First-principles data

tetragonal thorium nitride bromide (ThNBr) (P4/nmm, no. 129); r²SCAN and r²SCAN+rVV10; electronic part of the relative permittivity (ε$_{el}$): 5.80; ionic dielectric constant: 14.1; refr. index: 2.41; linear birefringence: 0.172; reflectivity below the band gap: 0.171; electronic polarizability α$_e$: 9.33 Å³ per formula unit
Na5Tb4Si4O16F (I-4); r2SCAN; electronic part of the relative permittivity (ε$_{el}$): 2.97; ionic dielectric constant: 8.43; refr. index: 1.72; linear birefringence: 0.013; reflectivity below the band gap: 0.071; electronic polarizability α$_e$: 34.4 Å³ per formula unit
trigonal CaBi$_2$O$_6$ (P$\bar{3}$1m, no. 162); HSE06; electronic part of the relative permittivity (ε$_{el}$): 4.03; refr. index: 2.01; linear birefringence: 0.314; reflectivity below the band gap: 0.112; electronic polarizability α$_e$: 15.9 Å³ per formula unit
RbErZnTe3 (Cmcm); r²SCAN and r²SCAN+rVV10; electronic part of the relative permittivity (ε$_{el}$): 6.19; ionic dielectric constant: 5.46; refr. index: 2.49; linear birefringence: 0.429; reflectivity below the band gap: 0.182; electronic polarizability α$_e$: 30.2 Å³ per formula unit
monoclinic trivanadium pentoxide (V$_3$O$_5$) (P2/c, no. 13); r²SCAN+U and PBEsol+U; electronic part of the relative permittivity (ε$_{el}$): 10.3; ionic dielectric constant: 10.3; refr. index: 3.21; linear birefringence: 0.419; reflectivity below the band gap: 0.275; electronic polarizability α$_e$: 14.9 Å³ per formula unit; vs experiment: electronic permittivity = 3.3 (semiconducting low-temperature phase, single crystal, 296 K, reflectance spectra)
monoclinic BaSr$_5$O$_6$ (C2/m, no. 12); HSE06; electronic part of the relative permittivity (ε$_{el}$): 3.43; refr. index: 1.85; linear birefringence: 0.001; reflectivity below the band gap: 0.089; electronic polarizability α$_e$: 22.9 Å³ per formula unit
InVO4 (I41/amd); HSE06; electronic part of the relative permittivity (ε$_{el}$): 4.21; refr. index: 2.05; linear birefringence: 0.125; reflectivity below the band gap: 0.119; electronic polarizability α$_e$: 9.05 Å³ per formula unit
monoclinic lithium guanidinate (CH$_4$LiN$_3$) (P2$_1$/c, no. 14); r²SCAN and r²SCAN+rVV10; electronic part of the relative permittivity (ε$_{el}$): 2.82; ionic dielectric constant: 1.70; refr. index: 1.68; linear birefringence: 0.098; reflectivity below the band gap: 0.064; electronic polarizability α$_e$: 6.31 Å³ per formula unit
orthorhombic holmium manganite; r²SCAN+U and HSE06; electronic part of the relative permittivity (ε$_{el}$): 4.92; ionic dielectric constant: 12.1; refr. index: 2.22; linear birefringence: 0.084; reflectivity below the band gap: 0.143; electronic polarizability α$_e$: 7.58 Å³ per formula unit
rock-salt MnO (Fm-3m); HSE06; electronic part of the relative permittivity (ε$_{el}$): 4.60; refr. index: 2.15; linear birefringence: 0.000; reflectivity below the band gap: 0.133; electronic polarizability α$_e$: 2.85 Å³ per formula unit; vs experiment: electronic permittivity = 4.95 (NaCl type, infrared reflectivity oscillator fit), refractive index = 2.19 (manganosite, green light)
tetragonal EuCuSF (P4/nmm, no. 129); HSE06; electronic part of the relative permittivity (ε$_{el}$): 5.21; refr. index: 2.28; linear birefringence: 0.278; reflectivity below the band gap: 0.153; electronic polarizability α$_e$: 9.11 Å³ per formula unit
hexagonal cesium tetrafluoroaluminate (CsAlF$_4$) (P$\bar{6}$2m, no. 189); HSE06; electronic part of the relative permittivity (ε$_{el}$): 2.05; refr. index: 1.43; linear birefringence: 0.023; reflectivity below the band gap: 0.032; electronic polarizability α$_e$: 5.95 Å³ per formula unit